Calculated properties

Calculations on the gas-phase dissociative ionization e⁻ + PMe3 → PMe2⁺ + CH3 + 2 e⁻ with ωB97M-V//ωB97X-D3(BJ) (remark: not checked against measurements) yield a minimum energy thermochemically required for the reaction at 0 K of 10.92 eV.